Computed values

compound, symmetry, functional, result
C9H19B10N, P-1, r²SCAN+rVV10, electron effective mass 10.00 m0
NaPd4As3, Imm2, r²SCAN, bandwidth of hyperbolic dispersion 0.00 eV; average interband ε₂ between 800 and 2500 nm 35
YPt2Al2, P4/nmm, r²SCAN, Y 4d partial density of states at the Fermi level per eV per Y atom 0.96; Pt 5d partial density of states at the Fermi level per eV per Pt atom 0.25; Al 3p partial density of states at the Fermi level per eV per Al atom 0.58
LaYMg2Ni8, R3m, r²SCAN, net magnetization 0.10 Bohr magnetons per atom
SrLaAu2, Fm-3m, r²SCAN, unscreened free-electron (Drude) plasma energy 4.99 eV; lowest plasmon frequency 9.32 eV; Q_LSP (−ε′/ε″) at 633 nm 1.1; opaque-surface solar absorptance α_sol 39 %; visible light transmittance of a 10 nm film 56 %; average interband ε₂ between 800 and 2500 nm 24
BaSiP2, I-42d, r²SCAN+rVV10, Pugh's ratio B/G 1.84; speed of longitudinal sound waves 5.18 km/s; transverse sound velocity 2.91 km/s; Debye-averaged speed of sound 3.23 km/s; characteristic Debye temperature Θ 332 K; minimum lattice thermal conductivity 0.73 W/(m·K)
C10H13N3O7, P21, r²SCAN+rVV10, per-atom electron population of the occupied N(2p) states 2.6; occupied N 2p band center relative to the valence band maximum -7.41 eV
TiTaSe, P4/nmm, r²SCAN+rVV10, electric field gradient Vzz at Ti 0.39 ×10²¹ V/m²; asymmetry parameter η of the Ti EFG tensor 0.00; unsigned quadrupole coupling constant (QCC) of Ti 2.32 MHz; highest zero-field quadrupole resonance frequency of the Ti nuclei 0.498 MHz; electric field gradient Vzz at Ta 15.4 ×10²¹ V/m²; asymmetry parameter η of the Ta EFG tensor 0.00